Calculated properties

[B3LYP-D4/C-PCM] second transition state in the aqueous cleavage of the Sn-N bond of SnF3-NHSn(OH)3 (a cluster model of the oxidised surface of a nitride of Sn) by HF2⁻, 3 further explicit waters, etchant at 1 mol/L, a path on which the metal first binds the new group; at this point: Sn-F forms, Sn-O breaks and H transfer: distance between the central Sn and the leaving N = 2.152 Å, absolute value of the imaginary frequency = 133 cm^-1, length of the forming Sn–F bond = 2.503 Å, angle between the forming bond and the leaving-group bond = 68 degrees